Computed values

Sr2AuSb (space group Amm2) | PBEsol+D3(BJ) (remark: doubtful: it includes the strain energy of another functional's geometry) | E − E(Fm-3m) 72.37 meV/atom
ZrGe (space group P63/mmc) | HSE06 (remark: doubtful: it includes the strain energy of another functional's geometry) | E − E(Fm-3m) 181.0 meV/atom
MgNi2In (space group P4/mmm) | LDA (remark: doubtful: it includes the strain energy of another functional's geometry) | E − E(Fm-3m) 22.38 meV/atom
Sr2AuAs (space group R3m) | vdW-DF3-opt1 | E − E(Fm-3m) 132.3 meV/atom
HfGe (space group P63/mmc), wurtzite-type initial configuration | HSE06 (remark: doubtful: it includes the strain energy of another functional's geometry) | E − E(Fm-3m) 396.7 meV/atom
L12 Cu3Al | rSCAN (remark: doubtful: it includes the strain energy of another functional's geometry) | E − E(Fm-3m) -8.00 meV/atom